When CdRuSrH6 [No. 160] is calculated with PBE0, the lowest optical phonon at the zone centre (negative if imaginary) is 99.04 cm⁻¹.

We ran PBEsol on SnAuBa [No. 187] and found that its bulk modulus is 42 GPa.

When CoFe2Mn [No. 166] is calculated with PBEsol (remark: doubtful), the density of states within about 0.2 eV of the Fermi level is 1.353 states/eV per atom, the mean Fermi velocity is 2.949 10⁵ m/s, the spin polarisation near the Fermi level is -9.71 %, the shear modulus (Hill average) is 140.2 GPa, the Young's modulus (Hill average) is 348.0 GPa and the elastic constant C11 is 451.5 GPa.

When SnNa2Br4 [No. 65] is calculated with rev-vdW-DF2, the energy of formation is -1.46 eV per atom.